compound & space group & case & theory & remark & result \\
\hline
diamond cubic Si & Fd-3m & Au on Si's site next to Sb on Si's site, charge +1, spin 1/2, about Cs symmetry, nucleus: Si with 4 Si at 2.35 to 2.36 Å, 3.77 Å from the atom with the most spin, mean of 2 alike & HSE & the ground state is unsure & spin density integrated over the atom's Voronoi cell 0.032 electrons; PAW-sphere s spin population of the atom 0.002 electrons; PAW-sphere p spin population of the atom 0.013 electrons; d-orbital spin population in the atom's PAW sphere 0.001 electrons \\
5-fold site on the GaF3(01-12) surface & - & reaction Ga(SCH3)* + F* + CH3SH(g) → Ga(SCH3)2* + HF(g) at a top Ga atom (originally bonded to 5 F), 2.01 nm² cell & RPBE//r²SCAN+rVV10 & not checked against measurements; a state may be metastable & ΔE_uptake of the ligand 0.42 eV \\
aqueous cleavage of the Si-Si bond of Si(NH2)3-SiH3 (a cluster model of silicon-rich nitride) by water & - & 3 further explicit waters, in pure water, an alternative to the lowest path found, associative path & PBE0-D3(BJ)/SMD//B3LYP-D4 & this method missed its lab check & Gibbs energy of activation at 25 °C taken as the largest increase from the reactants or any preceding minimum 76.9 kJ mol⁻¹ \\
MgO & - & B dopant on a Mg site adjacent to a Ti dopant on a Mg site, charge 0, spin 3/2, about C1 symmetry, nucleus: Ti with 6 O at 2.08 to 2.26 Å, part of the defect and with the most spin & PBEsol on HSE06 geometries & a state with opposed spins is lower; the ground state is unsure & spin density integrated over the atom's Voronoi cell 1.573 electrons \\
cubic ordered ZnSe0.25S0.75 & P-43m & interstitial Si, an ordered alloy & r²SCAN with HSE06 band edges & a lower state may be missing; a charge may not be stable; such peaks were too low in GaN & photoluminescence peak energy for radiative recombination of a conduction-band electron with the defect in charge state +1 1.07 eV \\
cubic Y2O3 & Ia-3 & interstitial O adjacent to interstitial O, charge -1, spin 1/2, about C1 symmetry, nucleus: O with 1 O at 2.22 Å and 4 Y at 2.26 to 2.39 Å, part of the defect and with the most spin & HSE & this charge is never the stable one & a_iso(¹⁷O) -63.4 MHz; anisotropic ¹⁷O hyperfine coupling constant b (A∥ = a + 2b) -89.5 MHz; quadrupolar coupling constant χ of oxygen-17 -10.9 MHz; η 0.09; spin density integrated over the atom's Voronoi cell 0.571 electrons; PAW-sphere s spin population of the atom 0.012 electrons \\
reaction Si2Cl6* → 2 SiCl3* on Si-terminated C54-TiSi2(111) precovered with 8.8 Si per nm² & - & 1.36 nm² cell & r²SCAN+rVV10//rev-vdW-DF2 & the same calculation in rev-vdW-DF2 missed its lab check on clean surfaces' barriers; DFT didn't follow the whole path; the clean surface's value is doubtful & transition-state energy relative to that on the clean surface, both referenced to the gas phase 0.02 eV \\
activated complex through which WO2(C2H5)Cl and Zn(C2H5)2 exchange ligands in the gas phase to form WO2(C2H5)2 and Zn(C2H5)Cl & - & singlet path & ωB97X-D3(BJ) & - & bond-breaking W···Cl distance 2.40 Å; order of the breaking tungsten-chlorine bond from Mayer analysis 0.90; bond-breaking Zn···C distance 2.84 Å; order of the breaking zinc-carbon bond from Mayer analysis 0.08; W···C separation in the nascent bond 2.19 Å; Mayer bond order (MBO) of the W–C bond being formed 0.94 \\
H-covered diamond(111) & - & neutral P atom on C's site, 0.88 nm² cell & r²SCAN+rVV10 & a carrier lies partly on the slab's underside; a state is metallic, and so sensitive to the k-mesh; charges from the smooth valence density & Bader charge of the P atom (in the second atomic layer) 2.86 e; Bader charge of the P atom (in the third atomic layer) 2.90 e; Bader charge of the P atom (in the fourth atomic layer) 2.96 e; Bader charge of the P atom (in the eighth atomic layer) 2.98 e \\
non-crystalline Ga-Zn oxide of metal composition Ga:Zn = 1:1 & - & O atom (bonded to 2 Ga and 2 Zn; 3.98 Å from the defect) at an O vacancy holding two H (charge +2; as one H on metal and a hydroxyl; the missing O was bonded to 2 Ga and 1 Zn; nearest metals Ga at 1.5 Å, Zn at 2.4 Å, Ga at 2.5 Å, Zn at 3.1 Å and Zn at 3.3 Å) & LAK on r²SCAN geometries & such values missed their lab check; a learned potential made the glass; the sign means little, as η is near 1 & C_Q (e²qQ/h) of ¹⁷O 2.00 MHz \\
GaN & - & As dopant on a N site adjacent to a Fe dopant on a Ga site, charge +1, spin 2, about C3v symmetry, nucleus: Ga with 4 N at 1.94 to 2.00 Å, 4.66 Å from the atom with the most spin & HSE & may be spin-contaminated; the isotropic part lacks core polarization & gallium-69 contact hyperfine constant 1.61 MHz; Ga-69 dipolar hyperfine constant A_dip (A∥ = A_iso + 2A_dip) 0.60 MHz \\
heavily Mn-doped 4H-SiC (P6_3mc) with 6.25% substitution on the Si sublattice (3.0×10²¹ cm⁻³) & - & periodic array of neutral dopants, site beside 4 C (quasi-cubic), at the undoped r2SCAN lattice, site symmetry 3m, no spin-orbit coupling & TASK on r²SCAN geometries & not checked against measurements & calculated bandgap of the undoped material 2.955 eV \\
zincblende Si0.5Ge0.5 & - & Zn dopant on a Si site, an ordered alloy, charge -1, spin 1/2, about Cs symmetry, nucleus: Ge with 4 Si at 2.40 to 2.41 Å, 3.89 Å from the atom with the most spin & DD-PBE0 on HSE06 geometries & probably depends on the cell's size & spin density integrated over the atom's Voronoi cell 0.025 electrons \\
Cl-substituted ZnTe (F-43m, 1.56% Cl occupancy on the Te site, 2.8×10²⁰ cm⁻³) & - & periodic array of neutral dopants, at the undoped r2SCAN+rVV10 lattice, no spin-orbit coupling & TASK on r²SCAN geometries & the same calculation in HSE06 missed its lab check; the sampled k-points may miss some valleys & optical effective mass of the conduction electrons 0.255 m0; bare free-carrier plasmon energy 1.23 eV \\
bare cubic TaN(100), distorted & - & F atom (bonded to Ta of the surface) of reacted CF3 (split into CF2 (on Ta) and F (on Ta)), coverage 0.65 per nm² & r²SCAN+rVV10 & the thin slab distorts; the surface is metastable, as it has a lower form; other products may be lower & F–Ta bond length to the surface 1.91 Å; vertical position with respect to the top non-H surface atom prior to adsorption 1.4 Å \\
La2Si2O7 in non-crystalline form & - & reaction Si-O + NH3 → Si-NH2 + H-O of one molecule with one Si-O bond, lowest found in a search over such bonds & PBE0-D3(BJ) on r²SCAN+rVV10 geometries & the same calculation in r2SCAN+rVV10 missed its lab check on reaction energies; a learned potential made the glass; the search is unsure in glasses with a metal & energy of reaction from the separated gas molecule and glass, negative when energetically favored -0.32 eV \\
Ru/o-Hf0.5Zr0.5O2/Ru stack in short circuit ((111)-oriented Pca2_1 film, (0001)-oriented metal) & - & 6 cation planes thick, ordered alloy, hcp Ru strained to fit the film, abrupt single-domain model, polarization counted from cubic fluorite, with Mo in place of all the outermost cations and 1 O added for each outermost cation at its top interface, polarized toward the top interface & RPBE on r²SCAN+rVV10 geometries & the same calculation in HSE06 missed its lab check; rough, as the potential in the film isn't linear; the film became distorted at an interface & electron barrier height for polarization directed away from the interface 1.79 eV; φ_Bn at the interface where P points from the film into the electrode 2.10 eV; depth of the valence-band maximum below the electrode Fermi level (P away from the interface) 2.43 eV; depth of the valence-band maximum below the electrode Fermi level (P toward the interface) 2.12 eV \\
a shorted capacitor of wurtzite Al0.67Sc0.33N (0001) between Ir(111) electrodes & - & 8 cation planes thick, ordered alloy with zigzag chains of the rarer cation, fcc Ir strained to fit the film, abrupt single-domain model, polarized from bottom to top, with one N moved from the film's outermost layer into the electrode at the bottom interface, one per 55 Å², neutral cell, planes counted from the interface that the polarization points away from & r²SCAN+rVV10 & not checked against measurements & mean cation Bader charge q_Bader in cation plane 1 2.18 e; mean cation Bader charge q_Bader in cation plane 2 2.23 e; mean cation Bader charge q_Bader in cation plane 3 2.23 e; mean cation Bader charge q_Bader in cation plane 4 2.22 e; mean cation Bader charge q_Bader in cation plane 5 2.23 e; mean cation Bader charge q_Bader in cation plane 6 2.23 e \\
zirconium–oxygen bond rupture by H2O2 in water, with the oxygen–oxygen bond preserved, for the Zr(OH)3–OSi(OH)3 cluster representing zirconium silicate & - & 3 further explicit waters, etchant at 1 mol/L, a path on which the metal first binds the new group & ωB97M-V/C-PCM//B3LYP-D4 & this method missed its lab check; the change with temperature is unreliable; the metal has fewer neighbors than in many solids, so may react far more easily than its film; the metal may hold too few waters; ωB97M-V's barriers on metals are below measured ones; forms with a further bridge, which can be much lower, were left out & log10(k_Eyring/s⁻¹) per bond at 80 °C with 1 mol/L etchant 3.0 \\
the reaction ScCp2* + H* → Sc(Cp)* + CpH* on Sc/Si-terminated ScSi(010) (axes c < a < b) & - & - & harmonic transition-state theory on r²SCAN+rVV10//rev-vdW-DF2 & the same calculation in rev-vdW-DF2 missed its lab check on barriers; the path's real top is probably higher; only an estimate, as no saddle converged & log10 of the forward reaction rate per site in s⁻¹ at unit coverages and 200 °C -14.9; log10 of the forward reaction rate per site in s⁻¹ at unit coverages and 300 °C -9.9; log10 of the forward reaction rate per site in s⁻¹ at unit coverages and 400 °C -6.4; 300 °C reverse rate constant per site at unit coverages, log10(k/s⁻¹) 6.1 \\
diffusion of the pair of substitutional Cl and a vacancy on Co sites along the coincidence interface of Si-terminated CoSi2(111) with Si-terminated 3C-SiC(111) & - & matched at 9:13 surface cells, rotated by 13.9°, SiC strained by 1.5% and 1.5% & RPBE & the same calculation in r2SCAN missed its lab check; an idealized interface & point-defect segregation energy from bulk CoSi2 (negative if exothermic) -2.28 eV \\
theta-Al2O3 & - & F dopant on an O site adjacent to a F dopant on an O site, in its lowest form at each charge & r²SCAN & the supercell may bias an open shell's anisotropy; not checked against measurements & slope of defect formation energy vs. (001) biaxial tensile strain, charge state -1, Fermi level at VBM -52 meV/%; formation energy change per unit tensile strain under [100] uniaxial stress, q = -1, E_F at the valence band maximum -30 meV/% \\
Ru at the Σ9 (221)[1-10] symmetric tilt grain boundary in fcc Rh & - & one solute atom per 0.87 nm² & RPBE & only its sign in r2SCAN was checked against measurements & Rice-Wang ΔW_sep per solute, most favorable free-surface site on either side of the fracture (< 0 embrittling) -0.05 eV \\
BPSG oxide with atomic ratios B/Si = 3/14 and P/Si = 2/14 (simulation cell Si28B6P4O75) & - & reaction P=O + HCl → P(Cl)-OH of one molecule with one P=O bond, at one 1.45 Å bond picked as typical, with the attacked P bonded to O at 1.45, O at 1.57, O at 1.57 and O at 1.58 Å, and the double bond's O to 1 P, in the product & r²SCAN+rVV10 & the glass is a bond-switching model & distance from the attacked P to the double bond's O 1.63 Å; d(P–Cl) between the attacked atom and the Cl from the molecule 2.09 Å; internuclear distance r from the transferred H to the Cl of the attacking molecule 2.52 Å; distance between the O of the double bond and the transferred H 0.97 Å \\